compound, space group, theory, remark, ΔH_mix relative to Sr5Sb3O12 (P-1) and Sr5P3O12 (P-1) [meV atom⁻¹]
Sr5Sb2PO12, P-1, GGA-PBE, doubtful: the cell and its end members may not have kept one structure, 84.35